First-principles data

When SbPSO7 (P1) is calculated with r2SCAN+rVV10, the energy of formation is -1.73 eV per atom. We ran r2SCAN on NaAu4Zn2 (I4/mmm) and found that its energy of formation is -0.29 eV per atom. When LiTl2Bi (Fm-3m) is calculated with r2SCAN, the energy of formation is -0.12 eV per atom. When GaAlP2 (P-4m2) is calculated with HSE06, the energy of formation is -0.63 eV per atom. We ran r2SCAN on La2Ni2Cl (C2/m) and found that its energy of formation is -1.01 eV per atom. We ran r2SCAN+rVV10 on ZnCl2 (R-3m) and found that its energy of formation is -1.41 eV per atom. Experiment gives ZnCl2 (tetragonal) a formation enthalpy of -415.1 kJ/mol, or -1.434 eV/atom (298 K). We ran r2SCAN on TaNb3 (Fm-3m) and found that its energy of formation is 0.00 eV per atom. When CaCdCl4 (R-3m) is calculated with r2SCAN+rVV10, the energy of formation is -2.09 eV per atom. When ThCo2Ge2 (P4/nmm) is calculated with r2SCAN, the energy of formation is -0.52 eV per atom. When K2LaYO4 (C2/m) is calculated with r2SCAN, the energy of formation is -2.92 eV per atom. We ran PBE on Ca3La2Ge3 (P63/mcm) and found that its energy of formation is -0.68 eV per atom. When KAu5 (P6/mmm) is calculated with r2SCAN, the energy of formation is -0.25 eV per atom. We ran r2SCAN on BS (I4/m) and found that its energy of formation is -0.43 eV per atom. When Li2BaPb (Pmmn) is calculated with r2SCAN, the energy of formation is -0.53 eV per atom. We ran HSE06 on MgSbAsO6 (P312) and found that its energy of formation is -1.67 eV per atom. When Mg(SCN)2 (P21/c) is calculated with r2SCAN, the energy of formation is -0.29 eV per atom. We ran r2SCAN on tetragonal YC2 (I4/mmm) and found that its energy of formation is -0.36 eV per atom. In the lab, it shows a formation enthalpy of -113 kJ/mol (tetragonal, 298 K). When InNbO2Cl2 (Amm2) is calculated with vdW-DF-cx, the energy of formation is -1.82 eV per atom. We ran r2SCAN on Mg2Hg2Al (I4mm) and found that its energy of formation is -0.07 eV per atom. When Sr3NbSb3O (Pnma) is calculated with r2SCAN, the energy of formation is -1.43 eV per atom. We ran r2SCAN on NiAs-type VP (spin-unpolarized) and found that its energy of formation is -0.89 eV per atom. Experimentally, VP (P63/mmc) has a formation enthalpy of -255.2 kJ/mol (298 K). When SbSI (C2/m) is calculated with r2SCAN+D4, the energy of formation is -0.34 eV per atom. As measured, SbSI (phase not stated) has a formation enthalpy of -25.4 kcal/mol (vapour pressure measurement). We ran r2SCAN+rVV10 on MnSbTe2I (P3m1) and found that its energy of formation is -0.41 eV per atom. We ran r2SCAN on MgPdF6 (R-3) and found that its energy of formation is -2.36 eV per atom.